Within r²SCAN with HSE06 band edges, an iron-for-aluminum substitution in CuAu-ordered Ga0.5Al0.5As (P-4m2) (alloy with an ordered atomic arrangement) (remark: unreliable, as a larger cell changes the relaxation energy greatly; this method missed its lab check on levels) is found to have a Franck–Condon shift for electron capture at charge 0 of 0.15 eV and a mean energy of the phonons coupled to electron capture by a center of charge 0 of 24 meV. Within r²SCAN, W on Ga's site with added H near the interface of amorphous Al2O3 on β-Ga2O3(-201) (interface 1, 0.3 Å deep in β-Ga2O3) (remark: one site in one model; one charge is only metastable; includes a wider rearrangement of the stack; not checked against measurements) is found to have a (0/-1) defect level above EV of β-Ga2O3 of 4.21 eV. Within HSE06, La on Zr's site next to a vacancy of O in monoclinic ZrO2 (P21/c) (charge 0, spin 1/2, on the O site with 3 Zr at a mean 2.09 Å, about C1 symmetry, nucleus: O with 4 Zr at 2.16 to 2.31 Å, 5.65 Å from the atom with the most spin) is found to have a PAW-sphere p spin population of the atom of 0.008 electrons. Within rev-vdW-DF2, solid V(C16H22Si2) (C16H22Si2 has SMILES C[Si](C)(c1ccccc1)[Si](C)(C)c1ccccc1) (molecular solid, orthorhombic Pnma, 4 formula units per unit cell) (remark: this method missed its lab check on differences between like compounds; this functional's sublimation energies depend on the pseudopotentials) is found to have a static-lattice sublimation energy of 126.6 kJ mol⁻¹, an estimated sublimation enthalpy ΔH_sub at 298 K (static ΔE_sub − 2RT) of 121.6 kJ mol⁻¹, a ΔE (crystal → unrelaxed gas-phase molecules) of 129.2 kJ mol⁻¹ and an energy of the gas-phase optimised molecule relative to the isolated molecule in its crystal conformation of -2.6 kJ mol⁻¹.